Calculated properties

Within PBEsol (partly with r²SCAN force constants) + T-matrix and Boltzmann transport, a Sc dopant on a C site in 4H-silicon carbide (P6₃mc) (4H structure, Sc relaxed to an interstitial-like position next to the vacant hexagonal carbon site, defect charge +1, excluding scattering by free carriers, mean over crystal directions) (remark: the same calculation in r2SCAN missed its lab check on dopants that give free carriers; the defect's scattering is probably a little low; from a small supercell, whose images affect the defect strongly) is found to have a defect concentration nd that lowers κL by 10% at 300 K of 2.9e+18 cm^-3 and a defect concentration nd that lowers κL by 50% at 300 K of 4.7e+19 cm^-3.